* inverse spinel NiFe2O4 (Imma), transition: Curie: HSE06 fit to orders T_C^MFA (HSE06 total-energy mapping) 882 K, Curie–Weiss temperature Θ_CW from a spin-model fit to HSE06 energies of magnetic orders -859 K, magnon band width W_mag (HSE06 fit to spin configurations) 118 meV, spin-wave stiffness constant from a fit to HSE06 energies of magnetic configurations 1204 meV Å²